NaRhS2 in R-3m was studied in r2SCAN, where its mass density equals 4.47 g/cm3, its decomposition energy (negative if stable) equals 10 meV atom⁻¹ and its E_coh equals 4.04 eV atom⁻¹. an Y2CS(10-10) slab in P63/mmc was studied in r2SCAN, where its valence band maximum below the vacuum level equals 4.1 eV. Ca2Tm3As3TeS in Cm (temperature: 300) was studied in Boltzmann equation in the hybrid HSE06, where its average κL at 300 K (HSE06, BTE) equals 4.13 W/m-K, its HSE06-BTE phonon thermal conductivity at 300 K, minimised over all directions equals 2.85 W/m-K, its anisotropy factor κ_lat(max)/κ_lat(min) at T = 300 K from the BTE with the HSE06 hybrid functional equals 2.06, its HSE06 mean relative line width of the phonon modes at 300 K from the Peierls-Boltzmann equation equals 1.41 % and its proportion of lattice thermal conductivity due to interband phonon tunnelling at 300 K (Boltzmann transport, HSE06) equals 3.36 %. Li3Sc4Ni4Zn3Sb7 in Imm2 (gap: HSE06, wavelength: 193, thickness: 500) was studied in r2SCAN, where its computed Kane energy at the minimum direct band gap equals 0.07 eV. Within r2SCAN, Ti5VBe2B10 in Amm2 is found to have an average volume per atom of 9 Å³ per atom. Within r²SCAN+rVV10, the (001) surface of KAu11Ga20 in P4/mmm is found to have a specific surface energy of 0.7 J/m2. Within Meep, on r²SCAN, Zr2OsPtSb2 in P21/m is found to have an extinction ratio of the wire grid at 365 nm of 35.3 dB and a wire-grid polarizer transmittance at 365 nm of 64 %. GaB2 in P6/mmm was studied in G₀W₀@r²SCAN, where its G0W0 quasiparticle lifetime of electrons 2 eV above the Fermi level equals 17.7 fs, its λ_IMFP of electrons at an energy of 2 eV (G0W0) equals 27.6 nm, its λ_IMFP of electrons at an energy of 5 eV (G0W0) equals 5.1 nm, its quasihole lifetime at 2 eV from one-shot GW equals 18.5 fs and its inelastic scattering length of holes at 2 eV in the G0W0 approximation equals 24.6 nm. ZnGa3HfN5 in R3m (temperature: 300) was studied in r²SCAN+rVV10, where its c-axis lattice thermal conductivity at 300 K from the Boltzmann transport equation with r2SCAN equals 11.33 W/m-K. KZnInAs2 in Pnma (wavelength: 850, thickness: 1500, diameter: 30, bias: 3, gap: HSE06, bands: hse06) was studied in HSE06, with r²SCAN's spin-orbit correction, where its computed photodiode Eg equals 0.85 eV. Within r2SCAN, MgSc3CrZr3N8 in R-3m is found to have a decomposition energy (negative if stable) of 26 meV atom⁻¹ and a DOS at EF of 0.15 per eV per atom. KSb2Se4 in P-1 was studied in r²SCAN+rVV10, where its K0 equals 21 GPa. Within HSE06, B4AsP3 in P-43m is found to have a ΔHf of -0.4 eV atom⁻¹. a Mn2Co4InSn(10-11) slab in R-3m was studied in r2SCAN, where its E_vac − EF equals 4.2 eV. Within rev-vdW-DF2, HfMoTeSe3 in P-3m1 is found to have a ΔHf of -0.8 eV atom⁻¹. LiCuO2 in Fd-3m was studied in r²SCAN+U, where its G equals 84 GPa and its Young's modulus equals 209 GPa. TiPoTe in P3m1 was studied in r²SCAN, intrinsic part, bands filled at 300 K, where its SHC for spin along the spin-current direction (r2SCAN) equals 91 ħ/e S/cm and its intrinsic spin Hall conductivity calculated with r²SCAN equals -77 ħ/e S/cm. Within HSE06, Rb2I4O11 in P1 is found to have an average volume per atom of 19 Å³ per atom. Cu3ScO6 in Cmmm was studied in r²SCAN+U, where its G equals 79 GPa and its Young's modulus equals 208 GPa. Within a learned potential, harmonic, on a structure that the potential relaxed and DFT didn't, KNa11Al4F24 in R3 is found to have a wavenumber of the lowest-lying q = 0 optical phonon computed with an ML potential (negative for an unstable mode) of 67 cm^-1, a MLIP highest zone-center phonon frequency without the non-analytical correction of 643 cm^-1, a lowest vibrational wavenumber among modes that double the unit cell (machine-learned force field, negative when imaginary) of 48 cm^-1, an upper limit of the phonon spectrum predicted by an ML potential of 688 cm^-1, a MLIP-predicted mean phonon wavenumber of 289 cm^-1 and an edge ratio ν_high/ν_low of the lowest-lying vibrational band gap predicted by an ML potential (1 for a gapless spectrum) of 1.05. CsRbGa2TaO5(AsO4) in Pm was studied in r2SCAN, where its K0 equals 60 GPa. Ba4TiTa3O12 in P4/mmm was studied in r2SCAN, where its width of the transparency window above the lowest plasmon equals 2.60 eV, its width of the photon-energy interval showing hyperbolic behaviour equals 0.00 eV, its C* equals 30, its CIELAB lightness equals 24, its a* (+ red, − green) equals 30 and its CIELAB yellow-blue coordinate b* equals -4. Cu2BeGeS4 in I-4 (temperature: 300) was studied in r2SCAN, where its r2SCAN Boltzmann-transport lattice thermal conductivity κl along the best-conducting direction at 300 K equals 8.32 W/m-K, its Tr(κL)/3 of the isotopically pure material at 300 K (BTE, r2SCAN functional) equals 8.39 W/m-K, its four-phonon contribution to the total scattering rate of heat-carrying phonons at 300 K (BTE, r2SCAN) equals 11.4 %, its Λ at κ_cum/κL = 0.5 (r2SCAN phonon BTE, 300 K) equals 161.0 nm, its BTE-calculated LTC along the a axis at 300 K using r2SCAN equals 8.32 W/m-K and its lattice thermal conductivity along the b axis at 300 K (BTE, r2SCAN) equals 8.32 W/m-K. Lu3HfV3OsB16 in Pm was studied in HSE06, where its ΔHf equals -0.8 eV atom⁻¹. Within revTPSS, NaAg2 in Fd-3m is found to have a mass density of 6.50 g/cm3 and a DOS at EF of 0.27 per eV per atom. Within r2SCAN, AlPSe4 in I-4 is found to have a mass density of 3.86 g/cm3, a decomposition energy (negative if stable) of 14 meV atom⁻¹ and an E_coh of 3.33 eV atom⁻¹. InC3Te in R-3m (temperature: 300) was studied in Boltzmann equation in r²SCAN+rVV10, where its average frequency-normalised phonon broadening at 300 K from r2SCAN including dispersion interactions equals 1.0 % and its Wigner coherence term as a fraction of the total lattice thermal conductivity at 300 K (r2SCAN, Boltzmann transport) equals 2.00 %. NaY2Hf4C2N5 in R-3m was studied in PBEsol, where its average volume per atom equals 13 Å³ per atom. Within r2SCAN, PbDyBi3Si3O13 in P3 is found to have a mass density of 7.40 g/cm3 and a decomposition energy (negative if stable) of 9 meV atom⁻¹. Hf2GaC in P63/mmc (spin-orbit: if heavy) was studied in the Boltzmann equation for a metal (r²SCAN, scaled by Ziman's formula, with PBEsol's spin-orbit correction), where its ρph(77 K) from Ziman's formula (r2SCAN, with any SOC correction) equals 3.41 μΩ·cm. Within r2SCAN, SrRhGeH in P4/mmm is found to have a K0 of 64 GPa. Within r²SCAN+rVV10, MgGaAlSiN4 in Pc is found to have a G of 117 GPa and a Young's modulus of 293 GPa.